Mo2Ru3Ni (#156) was studied in r²SCAN, where its cell volume per atom equals 14 Å³/atom.
Within PBEsol, silica (#14) (-2.4% biaxial strain parallel to (001)) is found to have a lowest ω_opt(Γ) (< 0 if imaginary) of 25.38 cm^-1, a mean electronic dielectric constant ε∞ of 2.317 and a mean long-wavelength refractive index of 1.522. When unstrained SiO2 (amorphous) is measured, the electronic permittivity is 2.1 and the refractive index is 1.458 (fibre core).
Within PET-MAD-S 1.6 (machine-learned potential), HfTaNbMo3 (#35) is found to have a lowest ω_opt(Γ) (< 0 if imaginary) of 50.84 cm^-1.
Within PET-OMat-S (machine-learned potential), MoB2 (P63/mmc) (on the lattice of CrB2) is found to have a lowest ω_opt(Γ) (< 0 if imaginary) of 136.1 cm^-1.
ordered Ba0.5Ca0.5Se (#194) (lattice fixed to that of BaCaS2) was studied in HSE06, where its calculated electronic band gap equals 2.4 eV.
Within r2SCAN+D3(BJ), Al4TeSeS2 (R3m) (at 4 GPa) is found to have a cell volume per atom of 22 Å³/atom.
Nb6PdAu (#200) was studied in r²SCAN, where its theoretical density equals 10.21 g/cc, its ⟨dNN⟩ equals 2.650 angstrom, its unit cell dimension a equals 5.193 angstrom, its Au–neighbour distance averaged over the 12 closest atoms equals 2.910 angstrom and its Pd–neighbour distance averaged over the 12 closest atoms equals 2.896 angstrom.
Ag3Al (#44) was studied in PET-OMat-S (machine-learned potential) (remark: without LO-TO splitting), where its highest phonon wavenumber at q = 0 (without LO–TO splitting) equals 223 cm^-1.
Ta2Fe2Ir3Rh (#69) was studied in MACE-MPA-0 (machine-learned potential) (remark: without LO-TO splitting), where its highest phonon wavenumber at q = 0 (without LO–TO splitting) equals 220 cm^-1.
SrAg2SiS3Se (P1) was studied in HSE06, where its calculated electronic band gap equals 1.5 eV.
AuRhSe2 (#166) was studied in N12, where its cell volume per atom equals 22 Å³/atom.
RbCsCd2As2 (#164) was studied in HSE06, where its Debye temperature derived from elastic moduli equals 194.1 K.
FeSeS (#31) was studied in PBEsol, where its cell volume per atom equals 14 Å³/atom.
LiIrTe2 (#166) was studied in HSE06, where its enthalpy of formation equals -0.6 eV atom⁻¹.
Ga3Al3N2Sb4 (#156) was studied in PET-MAD-S 1.6 (machine-learned potential) (remark: without LO-TO splitting), where its highest phonon wavenumber at q = 0 (without LO–TO splitting) equals 714 cm^-1.
MgTiRhIn (#216) was studied in TM, where its enthalpy of formation equals -0.4 eV atom⁻¹.
ScFe (#221) was studied in LDA, where its enthalpy of formation equals -0.1 eV atom⁻¹.
Within r2SCAN+SOC, PtRuCuAl3 (#25) is found to have an average DOS within approximately ±0.2 eV of the Fermi level of 0.551 states/eV per atom.
Cs3Ag2Cl (P4/mmm) was studied in HSE06, where its theoretical density equals 4.151 g/cc, its ⟨dNN⟩ equals 3.785 angstrom, its unit cell dimension a equals 4.370 angstrom, its unit cell dimension c equals 13.61 angstrom and its average distance from the Cl site to its 8 nearest neighbors equals 3.695 angstrom.
Within PET-OMat-S (machine-learned potential), SrPtGa2 (#166) is found to have an enthalpy of formation of -0.7 eV atom⁻¹.
Within PBEsol, TiWMo2Si8 (#123) is found to have a C33 of 447.3 GPa, a C44 of 202.8 GPa, a Poisson's ratio (Voigt–Reuss–Hill average) of 0.174, a longitudinal wave velocity of the polycrystalline aggregate of 7.983 km s⁻¹, an isotropic aggregate VS of 5.014 km s⁻¹ and a Debye temperature derived from elastic moduli of 691.5 K.
Within GAM, CaZn2In (#123) (lattice fixed to that of CaAu2In) is found to have a calculated electronic band gap of 0.0 eV.
SrC2 (P42/mnm) was studied in r2SCAN+rVV10, where its lowest ω_opt(Γ) (< 0 if imaginary) equals -80.05 cm^-1.
Within LDA, LaNiBi (#216) is found to have a C44 of 29.42 GPa, a Poisson's ratio (Voigt–Reuss–Hill average) of 0.281, a longitudinal wave velocity of the polycrystalline aggregate of 3.940 km s⁻¹, an isotropic aggregate VS of 2.175 km s⁻¹ and a Debye temperature derived from elastic moduli of 251.0 K.
ZrSn3Te5Se3 (P1) was studied in LDA, where its average DOS within approximately ±0.4 eV of the Fermi level equals 0.531 states/eV per atom and its energy relative to the composition-weighted average of ZrSn3Se8 and ZrSn3Te8 in their P2/m forms equals -0.713 meV per atom.
Within PBEsol, LiAgGeO3 (#19) (remark: doubtful: the cell and its end members may not have kept one structure) is found to have an energy relative to the composition-weighted average of Ag2GeO3 and Li2GeO3 in their P212121 forms of -2.980 meV per atom.
Within rVV10, WOBr2I2 (#12) is found to have an enthalpy of formation of -1.1 eV atom⁻¹.
Within DD-r2SCANH, MgSiO3 post-perovskite (Cmcm) (+2% uniaxial strain along [010]) is found to have a calculated electronic band gap of 8.8 eV. Experimentally, unstrained MgSiO3 (enstatite, Pbca) has a band gap of 8.8 eV (300 K, normal-incidence specular reflectance).
KNaSnPbBr6 (#146) was studied in TASK, where its calculated electronic band gap equals 3.5 eV.
Li3CoO4 (#65) was studied in OFR2 (remark: not the ground state), where its enthalpy of formation equals -1.6 eV atom⁻¹.
Within HSE06, Mg2Sc6C (#225) (remark: doubtful: it includes the strain energy of another functional's geometry) is found to have an enthalpy of formation of -0.3 eV atom⁻¹.
vanadium disulfide (#160) was studied in LDA, where its net magnetization equals 0.0 μB/atom.